{"formula": "P-4m2 phase of GaAlAs2 with zinc substituted for 3.12% of its gallium atoms (3.4×10²⁰ dopants per cm³)", "case": "ordered alloy supercell, periodic charge-neutral doping, pristine r2SCAN lattice constants, SOC not included", "xc": "r²SCAN", "remark": "not checked against measurements", "position of the Γ conduction-band minimum relative to Ec before doping [eV]": 0.074, "change with doping in the energy of the zone-centre valley relative to the conduction band edge [eV]": -0.002, "energy of the conduction valley at 0.94 along Γ→M above the CBM, undoped host [eV]": 0.304, "Δ(E_valley − E_CBM) on doping for the conduction valley at fraction 0.94 from Γ toward M [eV]": -0.007}
{"formula": "monoclinic ZrO2", "sg": "P21/c", "case": "zirconium-site copper, μ_tot(q = 0) = 1 μB, μ_tot(q = -1) = 0 μB", "xc": "DD-r2SCAN", "remark": "the spin is unsure; a lower electronic state was found; the host also self-traps holes; such barriers missed their lab check, and real ones can be far lower", "hole capture barrier from Marcus theory (initial charge state -1) [eV]": 0.00}
{"formula": "zinc-blende SiGe", "case": "vanadium interstitial, an ordered alloy, charge +2, spin 3/2, about Td symmetry, nucleus: Si with 4 Ge at 2.39 to 2.40 Å, 4.62 Å from the atom with the most spin, mean of 12 alike", "xc": "HSE06", "remark": "the isotropic part lacks core polarization", "weakest principal silicon-29 hyperfine coupling [MHz]": 0.33, "²⁹Si hyperfine parameter A2 (principal values ordered by magnitude) [MHz]": 0.49, "²⁹Si HF tensor principal value Aii (largest in magnitude) [MHz]": 0.90}
{"formula": "4H-SiC(000-1) with one H on each top C atom, after adsorbing 2.0 H per nm²", "case": "reaction H(g) → H(surface), cell area 0.98 nm²", "xc": "rev-vdW-DF2//r2SCAN+rVV10", "remark": "r2SCAN+rVV10 missed its lab check on metals; a rebuilt layer, which a real surface needn't reach; on the hexagonally stacked one of this polytype's two terraces", "mean energy change of the reaction on going from zero to this coverage [eV]": -2.09}
{"formula": "rutile TiO2", "sg": "P42/mnm", "case": "titanium-site gold, total magnetization (μB): 1 for q = -2, 0 for q = -3, metastable minimum for q = -2", "xc": "DD-r2SCAN + one-dimensional multiphonon theory with HSE06 coupling", "remark": "depends on the cell's size; a lower state was found; such values missed their lab check badly, and real capture can be far faster", "direct MPE electron capture cross section at 300 K (initial charge -2) [cm²]": 5.9e-16}
{"formula": "interstitial C in the subsurface of Al-terminated NiAl(100)", "case": "most stable subsurface site at depths of 2.15 to 4.3 Å, 1.5 C per nm²", "xc": "RPBE on rescaled rev-vdW-DF2 geometries", "remark": "the same calculation in rev-vdW-DF2 missed its lab check on pure metals", "energy relative to the adsorbed state C* [eV]": 2.73}
{"formula": "CoSi2", "sg": "Fm-3m", "case": "oxygen displaced off-center from the silicon lattice site", "xc": "r²SCAN", "remark": "not checked against measurements", "defect formation energy relative to the lowest-energy O site at the Co-rich limit where a native defect becomes spontaneous [eV]": 1.68}
{"formula": "HfZrO4", "sg": "Pc", "case": "carbon-scandium pair (C_O–Sc_Hf), polar orthorhombic phase, Hf and Zr in alternate (001) planes, charge +2, at a 3-fold site of O, C1 symmetry, local vibrational mode: the 2nd highest of 2, mainly a stretch of O-C", "xc": "r²SCAN", "mode kinetic energy fraction on the defect C": 0.63, "fractional contribution to the kinetic energy of the mode from one oxygen atom located 1.42 Å from the defect carbon": 0.31}
{"formula": "bare RuAl(110)", "case": "ordered monolayer of the carboxylic acid C12H25NO2 (R-COOH → RCOO* + ½ H2, R = 11-aminoundecyl), 3.19 molecules per nm², 2 per cell", "xc": "r2SCAN+rVV10 on rev-vdW-DF2 geometries", "remark": "not checked against measurements; r2SCAN+rVV10's magnetism here may be an artefact", "energy change per molecule on reaction of the gas with the uncoated surface (negative if energy is released) [eV]": -2.28, "bare-surface work function Φ0 [eV]": 4.81}
{"formula": "monoclinic HfO2", "sg": "P21/c", "case": "carbon-yttrium pair (C_O–Y_Hf), charge 0, spin 1/2, on the O site with 3 Hf at a mean 2.08 Å, about C1 symmetry, nucleus: Hf with 7 O at 2.05 to 2.22 Å, 3.09 Å from the atom with the most spin", "xc": "HSE06", "remark": "the isotropic part lacks core polarization", "¹⁷⁷Hf Fermi contact hyperfine interaction [MHz]": 12.1, "¹⁷⁷Hf anisotropic hyperfine parameter b (A∥ = a + 2b) [MHz]": 0.83}
{"formula": "wurtzite AlN", "sg": "P63mc", "case": "oxygen-silicon pair (O_N–Si_Al), charge +1, spin 1/2, about Cs symmetry, nucleus: N with 1 Si at 1.78 Å and 3 Al at 1.91 to 1.95 Å, 1.78 Å from the atom with the most spin", "xc": "r2SCAN on HSE06 geometries", "remark": "this charge is never the stable one; in a test radical the isotropic part was over 25% off the all-electron value", "a_iso(¹⁴N) [MHz]": 31.9, "¹⁴N dipolar HFCC A_dip (A∥ = A_iso + 2A_dip) [MHz]": 3.72}
{"formula": "Ta", "sg": "Im-3m", "case": "random distribution of In on the Ta sublattice, concentration of 3.0 per 100 host sites", "xc": "PBEsol", "atomic RMSD from ideal lattice sites [Å]": 0.05, "largest principal strain against the perfect crystal at equal volume, in any cell, uncertain by up to 2 points [%]": 0.2}
{"formula": "Si(100)-(2×1):H (one H per dimer atom)", "case": "reaction Si-H* + Mg(EtCp)2 → Si-Mg(EtCp)* + EtCpH (ligand exchange on a hydrogen-ended surface), simulation cell of area 1.18 nm²", "xc": "transition-state theory on HSE06-D3(BJ)//r2SCAN+rVV10", "remark": "not checked against measurements", "log10 of the rate constant (s⁻¹) for reaction from the adsorbed state at 100 °C": -3.6, "log10 of the rate constant (s⁻¹) for reaction from the adsorbed state at 200 °C": -0.1, "log10 of the rate constant (s⁻¹) for reaction from the adsorbed state at 300 °C": 2.1, "log10 of the rate constant (s⁻¹) for reaction from the adsorbed state at 400 °C": 3.7}
{"formula": "fourth transition state in the aqueous cleavage of the Si-N bond of SiF3-N(SiH3)2 (a cluster model of silicon nitride) by water", "case": "2 further explicit waters, in pure water, associative path; at this point: 2 H transfers", "xc": "ωB97M-V/SMD//B3LYP-D4", "Wiberg bond index (WBI) for the Si-N bond to the departing group": 0.60, "q_IAO(central Si) [e]": 1.97, "net atomic charge of the leaving N from IAO population analysis [e]": -1.24}
{"formula": "α-Al2O3", "sg": "R-3c", "case": "Hf on Al's site next to Hf on Al's site, charge 0, spin 1, about Ci symmetry, nucleus: Al with 6 O at 1.84 to 2.01 Å, 3.57 Å from the atom with the most spin, mean of 2 alike", "xc": "HSE06", "remark": "the ground state is unsure", "²⁷Al quadrupolar coupling constant [MHz]": -4.81, "EFG asymmetry (Vxx − Vyy)/Vzz": 0.39, "Voronoi atomic spin population ρ [electrons]": 0.003, "atomic s spin population ρs (PAW sphere) [electrons]": 0.001, "p-projected spin magnetization within the atom's PAW sphere [electrons]": 0.001, "d-projected spin magnetization within the atom's PAW sphere [electrons]": 0.001}
{"formula": "(001)-oriented polar orthorhombic Hf0.5Zr0.5O2 (space group Pca2_1) between short-circuited (110)-oriented nickel electrodes", "case": "8 cation layers, ordered cation arrangement, fcc nickel pseudomorphic to the film, single ferroelectric domain, abrupt junctions, P relative to centrosymmetric cubic fluorite", "xc": "RPBE on r2SCAN+rVV10 geometries", "remark": "the same calculation in HSE06 missed its lab check", "p-type SBH (polarization into the interface) [eV]": 1.70}
{"formula": "SiO2(101) (α-cristobalite, single SiOH: 4.9 nm⁻²)", "case": "C atom (in C9H23HfN2O; bonded to 3 H and N; 3.0 Å above the adsorbate-free surface's top heavy atom) of the adsorbed product of the step O-Hf(NEtMe)3* + iPrOH → O-Hf(NEtMe)2(OiPr)* + HNEtMe (earlier: Hf(NEtMe)4 binds at O-H and loses NEtMe as HNEtMe), θ = 0.61 nm⁻²", "xc": "HSE06 ΔSCF on r2SCAN+rVV10 geometries", "remark": "not checked against measurements; the product may have lower forms", "carbon 1s core-electron binding-energy shift relative to C bonded to 3 H and N in gaseous Hf(NEtMe)4, averaged over 4 such atoms [eV]": 0.22}
{"formula": "O-covered Mo(110) (0.50 ML, threefold sites, 2×1)", "case": "N atom (in C9H24N3Zr; bonded to 2 C and Zr; one of 2 alike) of reacted Zr(NEtMe)4 (split into C9H24N3Zr (on Mo and O) and C3H8N (on Mo)), θ = 0.55 nm⁻²", "xc": "RPBE ΔSCF on r2SCAN+rVV10 geometries", "remark": "not checked against measurements; other products may be lower", "core-level N 1s binding-energy shift (relative to N bonded to 2 C and Zr in gaseous Zr(NEtMe)4, after adding the adsorbate-free surface's work function) [eV]": -0.08}
{"formula": "Ge(100)-(2×1), with one F on each dimer atom", "case": "etch step (*Ge)2(*GeF)GeF + F(g) → (*Ge)(*GeF)GeF2 + *Ge• (F• breaking the Ge-Ge back bond), 1.28 nm² cell", "xc": "rev-vdW-DF2//r2SCAN+rVV10", "remark": "not checked against measurements; a structure isn't fully relaxed; its electronic state is in doubt", "reaction energy referenced to the separated reactants [eV]": -3.42}
{"formula": "HfSiO4 glass", "case": "reaction Si-O + H2S → Si-SH + H-O of one molecule with one Si-O bond, for cleavage of one typical Si–O bond of length 1.66 Å, Si center bound to 4 O, departing O bound to 1 Si and 2 Hf, angles at O of 100° and 101° to the bond", "xc": "r2SCAN on r2SCAN+rVV10 geometries", "remark": "barely checked against measurements; a learned potential made the glass; probably about 0.2 eV too low, to judge by coupled cluster on molecules; the search is unsure in glasses with a metal; leaves out any barrier to the bond's final parting; a higher saddle may lie on the way", "barrier height ΔE‡ relative to the infinitely separated molecule and glass [eV]": 2.40, "barrier height from the molecule's lowest-energy configuration adjacent to the bond [eV]": 1.96}
{"formula": "acac-release step SiH3OC(CH3)(CHC(CH3)(O))* ⟶ acac* + SiH3* at the Pt(111) surface", "case": "acac: acetylacetonate", "xc": "optB88-vdW//rev-vdW-DF2", "remark": "not checked against measurements; a lower, chelated state may have been missed", "surface reaction energy ΔE, each adsorbate in its own cell [eV]": -0.28}
{"formula": "unfunctionalized (0001) face of hexagonal La2O3", "case": "O atom (in OH; bonded to H, and to 2 La of the surface; accepting an H bond from O) of reacted H2O2 (split into 2 × OH (on La)), θ = 0.83 nm⁻²", "xc": "PBEsol ΔSCF on r2SCAN+rVV10 geometries", "remark": "not checked against measurements; other products may be lower; a little less sure, as it converged slowly", "shift in oxygen 1s binding energy from that of oxygen bonded to hydrogen and oxygen in H2O2 vapor [eV]": -5.71}
{"formula": "InGaZnO4", "sg": "P2/m", "case": "tin-zinc pair (Sn_Ga–Zn_Ga), row-wise ordering of Ga and Zn, pseudo-C1 defect with charge q = +1 and electron spin S = 1/2", "xc": "HSE06", "total gallium spin population [electrons]": -0.01, "total indium spin population [electrons]": 0.00, "total oxygen spin population [electrons]": 1.00, "total tin spin population [electrons]": 0.00, "total zinc spin population [electrons]": 0.01}
{"formula": "Rh", "sg": "Fm-3m", "case": "in tension along [221], other stresses relaxed", "xc": "PBEsol", "Cauchy stress at 1% tensile strain [GPa]": 4.72, "Cauchy stress at 2.5% tensile strain [GPa]": 11.0, "Cauchy stress at 5% tensile strain [GPa]": 19.2, "Cauchy stress at 7.5% tensile strain [GPa]": 24.4}